Calculated properties

Compound & Case & Theory & Remark & Harmonic vibrational frequency [1/cm] \\
\hline
bare Ir(111) & band of the antisymmetric C-H stretch of CH2 bonded to C and Ir (one mode per cell) at the reacting site before the step Et* + H* → C2H6 (earlier: C2H6 dissociates at a bond to H), 1.0 nm² cell & GGA-PBEsol & such values missed their lab check in r2SCAN+rVV10 & 3010 \\